Calculated properties

| Formula | Symmetry | Method | Remark | Energy of formation [eV per atom] |
|---|---|---|---|---|
| SrC2N2Se2 | C2/c, no. 15 | PET-OMat-S (machine-learned potential) | - | -0.39 |
| CuPbGeAs3 | P1, no. 1 | GGA-PBEsol | - | 0.07 |
| Sr2PdIn3 | Cm, no. 8 | HSE | - | -0.63 |
| Ta3Al5 | Fmm2, no. 42 | HSE | - | -0.16 |
| SnGe7Si4 | P1 | PET-MAD-S 1.6 (machine-learned potential) | - | 0.03 |
| Mg2Zn3Te5 | Imm2, no. 44 | r²SCAN | - | -0.75 |
| CoAl2 | I4/mmm, no. 139 | GGA-PBEsol | - | -0.44 |
| LiYPdSn | F-43m | r²SCAN | - | -0.88 |
| V5Si | Cmmm, no. 65 | DFT-LDA | doubtful: it includes the strain energy of another functional's geometry | -0.24 |
| Sc2AsSe | P4/mmm, no. 123 | MACE-MPA-0 (machine-learned potential) | - | -1.54 |
| VMoPtNi | Pmmm, no. 47 | TM | - | -0.27 |
| In2Ga2AsBi3 | Pmm2, no. 25 | r2SCAN+D4+SOC | doubtful: it includes the strain energy of another functional's geometry | -0.06 |